* Na6CdCl8 (space group Fm-3m), Na vacancy, in the growth that favours it most: r2SCAN with HSE06 band edges (remark: further charges may be stable) formation energy with Fermi level at valence band top (charge +1) 1.91 eV, formation energy with Fermi level at valence band top (charge 0) 1.61 eV, formation energy with Fermi level at valence band top (charge -1) 3.30 eV
* La8Cu3O16 (010) (space group P1), top layer 2 O, then La, from the bulk band edges: r²SCAN ionization potential 4.51 eV
* roterbärite (BiCuPdSe3), H interstitial defect: r2SCAN with HSE06 band edges (remark: further charges may be stable) transition level above valence band (+1/-1) 0.93 eV, transition level below conduction band (+1/-1) 0.07 eV
* α-quartz SiO2 (space group P3221), Zr replacing Si adjacent to B replacing Si: HSE net spin moment (charge 0) 1 μB, net spin moment (charge -1) 0 μB